Calculations on AlTaTiW (#99) with r²SCAN+SOC yield a formation energy of -0.25 eV per atom.
With r²SCAN+D3(BJ), we obtain for a sheet of Hf3ZrS2Se6 (Pm) (1 layer) a hole mass (harmonic mean over directions) of 0.209 m_e.
Calculations on a bismuth-for-tin substitution in Ruddlesden-Popper Ba$_{2}$O$_{4}$Sn (1 in 5) with r²SCAN+D3(BJ)-ATM yield a net spin moment of the cell of 1 μB and a largest spin moment on one atom of 0.216 μB.
With MS0, we obtain for AlBaSi$_{2}$Zn(100) surface (#119) (6.7 Å film) a density of states within about 0.2 eV of the Fermi level of 0.460 states/eV per atom.